When the neutral point defect Se_i in tungsten sulfoselenide (WSeS) (C2/m) (24-atom cell, chemical potentials of the pure elements) is calculated with rev-vdW-DF2 (remark: doubtful: it includes the strain energy of another functional's geometry), the E_f is 3.41 eV.
When the neutral point defect Tl_Pt in PtTl2 (I4/mcm) (24-site supercell, μ_Tl at the Tl-rich limit) is calculated with GGA-PBE, the E_f is 1.06 eV.
We ran SevenNet-l3i5 (machine-learned potential) on a neutral Mg vacancy in wurtzite MgTe (P63mc) (36-atom cell, Te-rich) and found that its E_f is 0.48 eV.
When the neutral point defect S_Se (site 1 of 2) in Hg6S3Se2Te (P3m1) (36-atom cell, chemical potentials of the pure elements) is calculated with PBE+D4 (remark: doubtful: it includes the strain energy of another functional's geometry), the E_f is -0.08 eV.
We ran MACE-MPA-0 (machine-learned potential) on the neutral point defect Vac_As (6-fold site) in tantalum diarsenide (TaAs2) (C2/m) ((010) biaxial strain ε = -0.8%, 36-atom cell, As-rich limit) and found that its E_f is 1.99 eV.
We ran PET-OMat-S (machine-learned potential) on the neutral point defect Bi_i in bismuth oxysulfide (Bi2O2S) (P-3m1) (30-atom cell, chemical potentials of the pure elements) and found that its E_f is 4.08 eV.
When the neutral point defect Vac_O (next to 4 Zn) in MgO2Zn (P3m1) (32-atom cell, chemical potentials of the pure elements) is calculated with SevenNet-l3i5 (machine-learned potential), the E_f is 4.17 eV.
When the neutral point defect H_i in AlGaMgO4 (Imma) (28-atom cell, chemical potentials of the pure elements) is calculated with r²SCAN (remark: doubtful: it includes the strain energy of another functional's geometry), the E_f is 3.90 eV.
When a neutral I vacancy (next to 3 Mg) in a sheet of CaMg2I6 (27-atom cell, from the pure elements) is calculated with PET-OMat-S+D3(BJ) (machine-learned potential), the E_f is 3.12 eV.
When the neutral point defect Vac_P (site 1 of 5) in AsNb5P5Ta (Cm) (36-atom cell, chemical potentials of the pure elements) is calculated with SevenNet-l3i5 (machine-learned potential), the E_f is 3.34 eV.
We ran r²SCAN on the neutral point defect P_In (next to 4 P) in In2PSb (P-4m2) (32-atom cell, chemical potentials of the pure elements) (remark: doubtful: it includes the strain energy of another functional's geometry) and found that its E_f is 2.46 eV.
When the neutral point defect Na_i in sodium selenate (Na2SeO4) (Fddd) (28-atom cell, chemical potentials of the pure elements) is calculated with PBE+D3(BJ) (remark: doubtful: it includes the strain energy of another functional's geometry), the E_f is -0.14 eV.
When the neutral point defect S_Te (3-fold site) in Bi4S3Te3 (P-1) (30-atom cell, chemical potentials of the pure elements) is calculated with r²SCAN+D3(BJ)-ATM (remark: doubtful: it includes the strain energy of another functional's geometry), the E_f is -0.29 eV.
When the neutral point defect Ga_In in AlGaInSb3 (Imm2) (30-atom cell, chemical potentials of the pure elements) is calculated with r²SCAN+D3(BJ)-ATM, the E_f is -0.01 eV.
When the neutral point defect Vac_K in InKS2 (R-3m) (28-atom cell, chemical potentials of the pure elements) is calculated with SevenNet-l3i5+D3(BJ) (machine-learned potential), the E_f is 2.43 eV.
When a neutral Sb-on-Bi antisite (next to 4 Se and 2 Te) in a sheet of Bi2InSbTe3Se3 (20-atom cell, from the pure elements) is calculated with SevenNet-l3i5 (machine-learned potential), the E_f is 0.28 eV.
When the neutral point defect Ge_N (next to 3 Ge and 1 Sn) in Ge5N8Sn (F-43m) (28-atom cell, chemical potentials of the pure elements) is calculated with MACE-MPA-0 (machine-learned potential), the E_f is 5.71 eV.
We ran GGA-PBEsol on the neutral point defect Vac_P in zincblende gallium phosphide (F-43m) (32-site supercell, μ_Ga at the Ga-rich limit) and found that its E_f is 2.76 eV.
We ran GGA-PBEsol on the neutral point defect Si_Pt in Pt2Si2Th (Immm) (-1.2% biaxial (100) strain, 25-atom supercell, elemental reference states) and found that its E_f is 1.60 eV.
When the neutral point defect Vac_Cd (site 3 of 5) in Cd5SeTe4 (Cm) (30-atom cell, chemical potentials of the pure elements) is calculated with MACE-MPA-0 (machine-learned potential), the E_f is 1.83 eV.
When the neutral point defect Al_Ga (4-fold site) in AlAsGaN (P3m1) (32-atom cell, chemical potentials of the pure elements) is calculated with GGA-PBEsol, the E_f is -1.45 eV.
We ran GGA-PBEsol on the neutral point defect Vac_Zn (site 1 of 2) in CdHgS4Zn2 (P3m1) (+2.4% biaxial (0001) strain, 32-atom supercell, elemental reference states) and found that its E_f is 3.69 eV.
When the neutral point defect Vac_Sb in antimony(III) telluride (Sb2Te3) (R-3m) (35-site supercell, μ_Sb at the Sb-rich limit) is calculated with PET-OMat-S+D3(BJ) (machine-learned potential), the E_f is 1.16 eV.
We ran PET-OMat-S (machine-learned potential) on a neutral Pd-on-Si antisite in GdRuPdSi2 (I-4m2) (25-atom cell, from the pure elements) and found that its E_f is 1.19 eV.
When the neutral point defect Vac_O (next to 3 In and 1 Zn) in InO4ScZn (R3m) (28-atom cell, chemical potentials of the pure elements) is calculated with GGA-PBE (remark: doubtful: it includes the strain energy of another functional's geometry), the E_f is 3.79 eV.
We ran PET-OMat-S (machine-learned potential) on a neutral Al vacancy (next to 10 Al and 2 Ni) in Ni2Al5 (C2/m) (28-atom cell, Ni-rich) and found that its E_f is 0.37 eV.
When the neutral point defect Ta_Ag in AgTa3 (Pm-3n) (32-site supercell, μ_Ag at the Ag-rich limit) is calculated with PET-MAD-S 1.6 (machine-learned potential), the E_f is -1.51 eV.
When a neutral Sn vacancy in a sheet of SnO (36-atom cell, O-rich) is calculated with r²SCAN (remark: doubtful: it includes the strain energy of another functional's geometry), the E_f is 0.53 eV.
When the neutral point defect Vac_In (site 3 of 4) in In4P3Sb (P3m1) (32-atom cell, chemical potentials of the pure elements) is calculated with MACE-MPA-0 (machine-learned potential), the E_f is 2.91 eV.
We ran optB88-vdW on the neutral point defect Vac_Ga (site 1 of 2) in Ga2InP3 (P63mc) (36-atom cell, chemical potentials of the pure elements) (remark: doubtful: it includes the strain energy of another functional's geometry) and found that its E_f is 3.60 eV.
We ran DFT-LDA on a neutral In interstitial in In4N3P (P-43m) (32-atom cell, from the pure elements) (remark: doubtful: it includes the strain energy of another functional's geometry) and found that its E_f is 1.95 eV.
When the neutral point defect Vac_Sb (next to 3 Ga and 1 In) in GaIn2Sb3 (P3m1) (24-atom cell, chemical potentials of the pure elements) is calculated with PET-OMAD-S (machine-learned potential), the E_f is 2.40 eV.